Simulation summary

We ran r²SCAN+rVV10 shifted to the HSE06 gap on PbO (#63) and found that its computed absorption threshold measured from the band-gap energy is 0.26 eV, its threshold energy for direct absorption of 10 per micrometer is 3.13 eV, its direct absorption coefficient at 589 nm is 0.00 per μm and its photovoltaic efficiency limit of a 0.5 μm film from direct optical transitions is 12.5 %.